Calculated properties

Compound	System	Method	Remark	Harmonic average of the effective mass of holes over crystal directions [m_e]
tungsten ditelluride	2D form, -0.75% biaxial strain in its plane	LDA	-	0.429
Bi3SbTe6	sheet, +1.6% biaxial strain in its plane	r2SCAN	doubtful	0.599